First-principles data

TiCaO$_{2}$Te (space group P3m1) was studied in MACE-MPA-0 (machine-learned potential) (remark: without LO-TO splitting), where its top optical phonon equals 517 cm⁻¹.